First-principles data

Y2Al3Si2 (C2/m), (100) surface, 5.0 Å film / DFT-HSE06 / calculated band gap 0.00 eV
Rh4Cu (I4/m) / DFT-HSE06 / calculated band gap 0.00 eV
RbCdGeAs2 (P-1) / HISS / calculated band gap 1.56 eV
CaNi4Sn2 (I4/mcm), (101) surface, 13.6 Å film / DFT-HSE06 / calculated band gap 0.00 eV
(1 1 0) CuAuNi2 surface (P4mm), 5.7 Å film / PBEsol+DMFT / calculated band gap 0.00 eV
(0 0 1) Al4CuPt surface (C2/m), 21.1 Å film / SG4 / calculated band gap 0.00 eV
(10-10) AlPdTi surface (P6_3/mmc), 11.5 Å film / r2SCAN+SOC / calculated band gap 0.00 eV
(10-10) NiHf6Se2 surface (P-62m), 19.0 Å film / BLYP / calculated band gap 0.00 eV
(1 0 1) Ni4CoFe5 surface (P4/m), 8.9 Å film / HISS / calculated band gap 0.00 eV
NbK3O2SeS (Cm) / SCAN / calculated band gap 3.38 eV
(1 1 0) Zn5Pd4Hf surface (P4/mmm), 8.7 Å film / WC / calculated band gap 0.00 eV
Ag5F4Br (I4/m) / DFT-HSE06 / calculated band gap 1.52 eV
Pd6MnV2 (C2/m) / LDA (VWN) / calculated band gap 0.00 eV
SnGa2Cr12 (I4/m) / OFR2 / calculated band gap 0.00 eV
InGa4N2As3 (R3m), (11-20) surface, 7.4 Å film / DFT-r2SCAN / calculated band gap 1.24 eV
HfTeSCl2 (Cm) / B1WC / calculated band gap 1.30 eV
Y3Si (Pnma), (010) surface, 4.5 Å film / DFT-r2SCAN / calculated band gap 0.00 eV
MnHf3Sc3Te2 (P-62m) / HSEsol / calculated band gap 0.00 eV
(0 1 0) Al5Pd2Ba surface (Immm), 18.3 Å film / DFT-HSE06 / calculated band gap 0.00 eV
(10-11) Mn3Cr2V4 surface (P-3m1), 12.6 Å film / HSEsol / calculated band gap 0.00 eV
(11-20) HgBeS2 surface (R3m), 3.7 Å film / DFT (LDA) / calculated band gap 2.40 eV
TeAsI (P2_1/m), two-dimensional crystal, 1 layer / HSE06+D3 / calculated band gap 1.63 eV
LiI (Fm-3m), (110) surface, 10.5 Å film / DFT-r2SCAN / calculated band gap 4.30 eV [observed: bulk LiI (rock salt, Fm-3m): band gap = 6.1 eV (mostly low-temperature values)]
Y2MgGeO6 (R-3) / HISS / calculated band gap 7.90 eV
CoFCl (P21/m), sheet, 2 layers / GW (G₀W₀@r2SCAN) / calculated band gap 4.73 eV
ZnRh2Ba2 (R-3m) / DFT-PBEsol / calculated band gap 0.00 eV
InSrBa, (110) slab, about 14 Å thick, with Ca for the outermost Ba / DFT-PBEsol / calculated band gap 0.00 eV
(0 1 0) ruthenium monoboride surface (Immm), 12.3 Å film / DFT-PBEsol / calculated band gap 0.00 eV
SnPb4SSe4 (C2/m) / HISS / calculated band gap 0.64 eV
(0 1 0) SnAu2BaS4 surface (I222), 7.7 Å film / DFT-r2SCAN / calculated band gap 2.31 eV
CoNi2Al4 (R-3m), (0001) surface, 19.4 Å film / SCAN+rVV10 / calculated band gap 0.00 eV
Sn2Ir, (311) slab, about 8 Å thick, with Pb for the outermost Sn / BEEF-vdW / calculated band gap 0.00 eV